First-principles data

platinum tin selenide PtSnSe₄ in C2/m by rVV10 -> D(E) averaged from about 0.4 eV below to about 0.4 eV above E_F 0.193 states/eV per atom, Γ-point frequency of the computational cell's topmost phonon branch 209.9 cm-1
nickel digermanide (NiGe₂) in Fm3̄m by DFT-LDA (remark: doubtful) -> D(E) averaged from about 0.4 eV below to about 0.4 eV above E_F 0.320 states/eV per atom